Simulation summary

Within r2SCAN, the (010) surface of Sn6S2SeTe3 (C2/m) (12.9 Å film) is found to have an ionisation energy of 4.5 eV. A (100) film of Mg3Hf2TiN6 (about 13 Å thick (on the ordered crystal's own axes)) was studied in r2SCAN, where its ionisation energy equals 4.1 eV. The (010) surface of In2AlAs3 (Imm2) (18.9 Å film) was studied in LAK, where its ionisation energy equals 5.3 eV. Within HSE06, neutral v_Se (next to 1 V and 2 W) in a sheet of WMoVSe6 (cell size N_atoms = 27) (remark: doubtful) is found to have an ionisation energy of 5.7 eV. A (100)-oriented surface of KSr2RuO5 (No. 71) (thickness t = 7.7 Å) was studied in HISS (remark: not the ground state; doubtful: this k-mesh is coarse for a metal), where its ionisation energy equals 4.8 eV. Within HISS, a two-dimensional (2D) nanosheet of orthorhombic SiAs2 (No. 55) (thickness of 3 layers) is found to have an ionisation energy of 5.7 eV. A (11-20)-oriented surface of CsLiTeCl6 (No. 149) (thickness t = 9.9 Å) was studied in HSE03, where its ionisation energy equals 7.0 eV. Within r2SCAN, a thin film exposing the (11-20) face of CuIrS2 (thickness ≈ 14 Å, indices referred to the ordered cell, Rh substituted for the outermost Ir) is found to have an ionisation energy of 5.4 eV.